Computed values

When thermal ALD of rhodium on (100)-oriented rhodium by sequential exposure to Rh(C2H4)2(acetylacetonate) and N2H4 (doses: 10 Pa for 2 s then 100 Pa for 10 s, with 5 s purges, acac: acetylacetonate) is calculated with a mean-field microkinetic model on rev-vdW-DF2 (worse than guessing on published processes) (remark: this model missed its lab check; the model has no sink for the precursor's carbon, so any that stays limits growth; no growth of Rh, with solid C favoured; that may be false, as this functional puts deposition too far uphill), the net number of Rh atoms deposited per unit area per cycle at 100 °C is 0.00 atoms/nm², the net number of Rh atoms deposited per unit area per cycle at 200 °C is 0.00 atoms/nm² and the net number of Rh atoms deposited per unit area per cycle at 300 °C is 0.010 atoms/nm².